Simulation summary

We ran r²SCAN on HSE06 geometries on Hf_Al-V_O in θ-aluminum(III) oxide [#12] (charge 0, spin 1/2, on the Al site with 6 O at a mean 1.93 Å and the O site with 3 Al at a mean 1.79 Å, about Cs symmetry, nucleus: O with 3 Al at 1.79 to 2.03 Å and 1 Hf at 2.15 Å, 2.15 Å from the atom with the most spin, mean of 2 alike) and found that its ¹⁷O quadrupolar coupling constant CQ is -1.28 MHz and its ∫(ρ↑ − ρ↓) dV over the atom's Voronoi cell is 0.029 electrons.
We ran r²SCAN on HSE06 geometries on Si_Hf-O_i in o-hafnium(IV) oxide [#29] (charge +1, spin 1/2, about C1 symmetry, nucleus: O with 1 O at 1.31 Å, 1 Si at 1.81 Å and 1 Hf at 2.87 Å, part of the defect and with the most spin) (remark: the electron may be partly the host's own) and found that its ¹⁷O quadrupolar coupling constant CQ is 12.5 MHz and its ∫(ρ↑ − ρ↓) dV over the atom's Voronoi cell is 0.505 electrons.